Crystal	Space group	Case	Functional	Remark	Result
W(110)/wz-Al0.67Sc0.33N(0001)/W(110) heterostructure under short-circuit conditions	-	8 cation planes thick, ordered alloy with zigzag chains of the rarer cation, bcc W strained to fit the film, abrupt single-domain model, with 1/3 N removed for each outermost cation at its top interface, polarized toward the top interface	RPBE on r²SCAN+rVV10 geometries	not checked against measurements; includes any change in the interface's reconstruction	energy change from the stoichiometric interface (relative to N2 at 0 K, uncorrected) 2.21 eV per N removed
amorphous In-Ga-Zn oxide (In:Ga:Zn = 1:4:1)	-	Zn atom (neighbours O at 1.92, 1.98 and 2.03 Å; nearest metal Ga at 2.62 Å; 2.28 Å from the defect) at an O vacancy holding one H (charge 0; as H on metal; the missing O was bonded to 1 In, 1 Ga and 1 Zn; nearest metals Zn at 2.3 Å, Ga at 2.4 Å, In at 2.6 Å, Ga at 2.9 Å and Zn at 3.1 Å)	HSE06 on r²SCAN geometries	a learned potential made the glass; this form is never the stable one in HSE06	s contribution to the local spin moment in the PAW sphere 0.048 electrons; l = 1 projected spin population in the atom's PAW augmentation sphere 0.049 electrons; on-site d spin population (PAW sphere) 0.011 electrons
zinc-blende gallium arsenide	-	C_i center, neutral defect with 2 unpaired electrons	HSE06	its small supercell probably lowers the symmetry; from a small supercell, whose images affect the defect strongly; rough, as an atom is too loosely held to be harmonic	C–As bond-stretching force constant (closest As atom among the neighbours of C and of its original site) 20.0 eV/Å²; k_stretch(C–Ga) for the 2 nearest Ga neighbouring C or its starting site 11.2 eV/Å²
Rh(CH2CHCH2)3* → Rh(CH2CHCH2)2* + CH2CHCH2* on CO/Rh(211) (CO precoverage = 7.3 nm⁻²)	-	surface cell area 1.78 nm²	rev-vdW-DF2	this method missed its lab check on clean surfaces' barriers; any barrier to entering the layer is left out	Ea,app (from the gas-phase reactant) -2.51 eV
a-In–Ga–Zn–O with cation ratio In:Ga:Zn = 1:3:2	-	Zn atom (bonded to 5 O at 1.95 to 2.32 Å), defect-free quenched configuration #6	HSE06 on r²SCAN geometries	such values missed their lab check; a learned potential made the glass	⁶⁷Zn NQCC (C_Q) -23.6 MHz
N substituting for O near the a-HfO2/a-InGaZn4O7 interface	-	distance to interface 2 = 0.8 Å, in a-InGaZn4O7, nearest neighbors 1 × Hf, 1 × In, 2 × Zn	HSE06	one site in one model; a metastable level; the glass itself may hold the carrier; includes a wider rearrangement of the stack; this method missed its lab check	+1/0 CTL referenced to the VBM of amorphous InGaZn4O7 2.38 eV; thermodynamic transition level (+1/0), energy below the conduction band minimum of amorphous InGaZn4O7 0.09 eV; +1/0 CTL referenced to the VBM of amorphous HfO2 2.41 eV; thermodynamic transition level (+1/0), energy below the conduction band minimum of amorphous HfO2 3.15 eV
clean GaN(10-10) slab	-	surface N atom (bonded to 3 Ga, and to Al of the adsorbate; level with the adsorbate-free surface's top heavy atom; one of 2 alike) beside reacted AlCl3 (split into AlCl2 (on Ga and N) and Cl (on Ga)), areal coverage of 1.01 per square nanometer	r²SCAN+rVV10	other products may be lower	smallest bonded N–Ga distance 1.92 angstrom; largest bonded N–Ga distance 1.94 angstrom; r(N_surf–Al_ads) 1.90 angstrom
WSe2 multilayer of 6 layers in the AbA BcB AbA CaC BcB CaC stacking order	-	registry given bottom first, anions in caps	HSE06 on r²SCAN+rVV10 geometries	not checked against measurements	layer 5 contribution to the CBM (layers counted from the bottom) 36 %; layer 6 contribution to the CBM (layers counted from the bottom) 12 %
amorphous In-Zn mixed oxide with a molar In-to-Zn ratio of 5:1	-	O atom (bonded to 4 In; 2.86 Å from the defect) at an O vacancy holding two H (charge +2; as one H on metal and a hydroxyl; the missing O was bonded to 2 In and 1 Zn; nearest metals Zn at 1.9 Å, In at 2.3 Å, In at 2.5 Å, Zn at 2.7 Å and In at 3.4 Å)	r²SCAN	such values missed their lab check; a learned potential made the glass	C_Q (e²qQ/h) of ¹⁷O 3.84 MHz; quadrupole asymmetry parameter η 0.70
MgZnSe2	P-4m2, No. 115	C_Mg center, ordered alloy	HSE06	a charge may not be stable; the host's gap may be too narrow	(0/+) level relative to the valence band maximum 1.71 eV; (0/+) level's depth below the conduction band minimum 1.23 eV; (−/0) level relative to the valence band maximum 1.82 eV; (−/0) level's depth below the conduction band minimum 1.12 eV
ruthenium	Fm-3m, No. 225	sheared along [-1-12] on (111), cell otherwise free to relax	r²SCAN	-	d(Ru–Ru) (most elongated Ru–Ru bond, shear strain γ = 0%) 2.676 angstrom; d(Ru–Ru) (most elongated Ru–Ru bond, shear strain γ = 1.4%) 2.685 angstrom; d(Ru–Ru) (most elongated Ru–Ru bond, shear strain γ = 3.5%) 2.698 angstrom; d(Ru–Ru) (most elongated Ru–Ru bond, shear strain γ = 7%) 2.725 angstrom
F⁻-induced Si-Ge bond rupture with NH4⁺ present in the Si(GeH3)2(OH)-GeH3 cluster model of SiGe in aqueous media	-	3 more waters included explicitly, 1 mol dm⁻³ etchant with its components already associated, proceeds associatively	B3LYP-D4/C-PCM	this method missed its lab check; ωB97M-V's barriers for Ge and SiGe are far above those from measured etch rates	Gibbs free energy at 25 °C of the upper point relative to the lower point (points taken from the ωB97M-V barrier) 65.5 kJ mol⁻¹